Computed values

HSEsol gives CoCa₃C₄ (C2/m) an average DOS within approximately ±0.2 eV of the Fermi level of 0.202 states/eV per atom.

LDA gives Sn3Sb4 (P-43m) (at 2 GPa) an average DOS within approximately ±0.2 eV of the Fermi level of 0.144 states/eV per atom.

PBEsol gives InNb₂ (Cmcm) an average DOS within approximately ±0.2 eV of the Fermi level of 0.637 states/eV per atom.

OFR2 gives Pd₆Si (P4/mmm) (2 GPa) an average DOS within approximately ±0.2 eV of the Fermi level of 0.574 states/eV per atom.